First-principles data

* orthorhombic La$_{2}$ZnHg$_{5}$Si$_{2}$ (Amm2, #38): DFT-r2SCAN density of states within about 0.4 eV of the Fermi energy 0.311 states/eV per atom, ω$_{max}$(Γ) of the simulation cell 327.8 cm^-1, formation energy referenced to the I4mm phases of LaZn$_{3}$Si and LaHg$_{3}$Si -8.532 meV per atom
* trigonal TiNb$_{3}$S$_{5}$Se$_{3}$ (P3m1, #156): rVV10 density of states within about 0.4 eV of the Fermi energy 0.526 states/eV per atom, G$_{Hill}$ 22.60 GPa, VRH Young's modulus 57.83 GPa, c$_{11}$ 128.6 GPa, c$_{12}$ 31.42 GPa, c$_{13}$ 15.08 GPa
* orthorhombic FeGa$_{2}$ (Pmmm, #47): HISS density of states within about 0.4 eV of the Fermi energy 0.240 states/eV per atom, ω$_{max}$(Γ) of the simulation cell 296.9 cm^-1, maximum atom-resolved spin moment 2.844 Bohr magnetons
* La2YAlN (P4/mmm): DFT-PBEsol density of states within about 0.4 eV of the Fermi energy 0.547 states/eV per atom, G$_{Hill}$ 49.60 GPa, VRH Young's modulus 122.7 GPa, ω$_{max}$(Γ) of the simulation cell 367.1 cm^-1, Poisson's ratio (Hill) 0.236, polycrystalline longitudinal elastic wave velocity v$_{l}$ 5.059 km s⁻¹
* tetragonal Ag$_{2}$CdSe$_{4}$ (I4$_{1}$/a, #88), under 4 GPa: rMS-RPBEl (remark: doubtful: the cell's symmetry or starting geometry may have kept it from a lower structure) density of states within about 0.4 eV of the Fermi energy 0.308 states/eV per atom
* Ca4YScS6 (C2/m): WC density of states within about 0.4 eV of the Fermi energy 0.334 states/eV per atom
* Pd2InF8 (C2/m), +1% uniaxial strain along [010]: optB88-vdW density of states within about 0.4 eV of the Fermi energy 0.242 states/eV per atom
* Fe2Al3 (P-3m1): WC density of states within about 0.4 eV of the Fermi energy 0.719 states/eV per atom, maximum atom-resolved spin moment 1.771 Bohr magnetons
* SnGe5P6 (Cm): r²SCAN+D3(BJ) density of states within about 0.4 eV of the Fermi energy 0.050 states/eV per atom
* Sr2Au4ZnAgAl4 (C2/m), at 0.5 GPa: DFT-PBEsol density of states within about 0.4 eV of the Fermi energy 0.340 states/eV per atom
* ZrTa5Al3C3 (Cm): DFT-PBEsol density of states within about 0.4 eV of the Fermi energy 0.295 states/eV per atom, G$_{Hill}$ 118.7 GPa, VRH Young's modulus 295.4 GPa, ω$_{max}$(Γ) of the simulation cell 703.1 cm^-1, formation energy referenced to the R3m phases of Zr$_{2}$AlC and Ta$_{2}$AlC -13.17 meV per atom, Poisson's ratio (Hill) 0.244
* TaRuFeZn (Imm2): BLYP density of states within about 0.4 eV of the Fermi energy 0.894 states/eV per atom, spin polarization near the Fermi level -44.43 %, maximum atom-resolved spin moment 0.685 Bohr magnetons
* orthorhombic La$_{4}$CuAu$_{2}$Ge (Pmm2, #25): HISS density of states within about 0.4 eV of the Fermi energy 0.720 states/eV per atom, formation energy referenced to the Pmm2 phases of La$_{4}$Au$_{3}$Ge and La$_{4}$Cu$_{3}$Ge 0.778 meV per atom
* tetragonal NbFeNiGa (I$\bar{4}$m2, #119): DFT-HSE06 density of states within about 0.4 eV of the Fermi energy 0.326 states/eV per atom, spin polarization near the Fermi level -23.27 %, maximum atom-resolved spin moment 2.116 Bohr magnetons
* trigonal GaAl$_{5}$N$_{5}$P (P3m1, #156), under biaxial strain of +3% in the (0001) plane, other dimensions fixed: DFT-r2SCAN density of states within about 0.4 eV of the Fermi energy 0.034 states/eV per atom, E$_{strain}$ 23.43 meV per atom, average of the two in-plane principal stresses (tension taken as positive) 10.63 GPa
* rhombohedral Ta$_{2}$NbV$_{3}$ (R$\bar{3}$m, #166): DFT-r2SCAN density of states within about 0.4 eV of the Fermi energy 1.073 states/eV per atom, ω$_{max}$(Γ) of the simulation cell 373.8 cm^-1, formation energy referenced to the Fd$\bar{3}$m phases of TaV$_{2}$ and TaNb$_{2}$ 15.45 meV per atom
* BaSrMg4Au2Ag2 (Amm2): LDA (VWN) density of states within about 0.4 eV of the Fermi energy 0.529 states/eV per atom
* orthorhombic YMnRuGe$_{2}$ (F222, #22): r²SCAN+rVV10 density of states within about 0.4 eV of the Fermi energy 0.377 states/eV per atom, spin polarization near the Fermi level 9.03 %, maximum atom-resolved spin moment 3.347 Bohr magnetons
* monoclinic Zr$_{8}$AgAuIn$_{2}$ (C2/m, #12), +3% (001) biaxial strain: DFT-HSE06 density of states within about 0.4 eV of the Fermi energy 0.815 states/eV per atom, average of the two in-plane principal stresses (tension taken as positive) -0.794 GPa
* cubic TaNiCo$_{4}$ (F$\bar{4}$3m, #216): DFT-PBEsol density of states within about 0.4 eV of the Fermi energy 1.464 states/eV per atom, spin polarization near the Fermi level -53.18 %, G$_{Hill}$ 100.7 GPa, VRH Young's modulus 264.8 GPa, c$_{11}$ 370.2 GPa, c$_{12}$ 172.6 GPa
* rhombohedral Nb$_{4}$Se$_{7}$S (R3m, #160): DFT (LDA) density of states within about 0.4 eV of the Fermi energy 0.715 states/eV per atom
* tetragonal CaNbO$_{3}$ (I4/mcm, #140): AM05 density of states within about 0.4 eV of the Fermi energy 0.308 states/eV per atom
* cubic MnZn$_{12}$ (Im$\bar{3}$, #204), same cell size and shape as MnAl$_{12}$: DFT-HSE06 density of states within about 0.4 eV of the Fermi energy 0.300 states/eV per atom, spin polarization near the Fermi level -4.71 %, maximum atom-resolved spin moment 4.156 Bohr magnetons
* monoclinic Hf$_{3}$Ti$_{3}$Mo$_{2}$Ga$_{4}$ (C2/m, #12): BEEF-vdW density of states within about 0.4 eV of the Fermi energy 0.544 states/eV per atom, formation energy referenced to the Cmmm phases of Ti$_{3}$MoGa$_{2}$ and Hf$_{3}$MoGa$_{2}$ 29.42 meV per atom
* hexagonal HfZr$_{2}$N$_{3}$ (P$\bar{6}$m2, #187): DFT-PBEsol density of states within about 0.4 eV of the Fermi energy 0.259 states/eV per atom, G$_{Hill}$ 161.9 GPa, VRH Young's modulus 404.5 GPa, c$_{11}$ 516.2 GPa, c$_{12}$ 149.8 GPa, c$_{13}$ 134.9 GPa
* orthorhombic RbKIn2PbSn (Imm2): BLYP (remark: doubtful) density of states within about 0.4 eV of the Fermi energy 0.390 states/eV per atom
* In4SiGeS2Te4 (Amm2), at 1 GPa: DFT-PBEsol density of states within about 0.4 eV of the Fermi energy 0.393 states/eV per atom
* tetragonal Be$_{2}$TeO (P$\bar{4}$m2, #115): rSCAN density of states within about 0.4 eV of the Fermi energy 0.112 states/eV per atom
* orthorhombic Ta$_{5}$TiN$_{6}$ (Imm2, #44): DFT-r2SCAN density of states within about 0.4 eV of the Fermi energy 0.126 states/eV per atom
* Nb3CuRh2 (C2/m): DFT-HSE06 density of states within about 0.4 eV of the Fermi energy 0.645 states/eV per atom, formation energy referenced to the P2/m phases of NbRh and NbCu 0.333 meV per atom
* La2Zn2GeSn (Amm2): DFT-PBEsol density of states within about 0.4 eV of the Fermi energy 0.635 states/eV per atom
* trigonal TiMo$_{3}$S$_{2}$Se$_{6}$ (P3m1, #156), -1.5% (0001) biaxial strain: rVV10 density of states within about 0.4 eV of the Fermi energy 0.186 states/eV per atom, E$_{strain}$ 5.912 meV per atom, average of the two in-plane principal stresses (tension taken as positive) -3.035 GPa